wurtzite AlN with Y on 33.3% of the cation sites, (0001) film at -2% biaxial strain, one quasi-random Al32Y16N48 cell, uniform polarization reversal through the layered hexagonal structure | DFT-LDA | P<sub>s</sub> along c (ΔP/2) 118.3 μC/cm²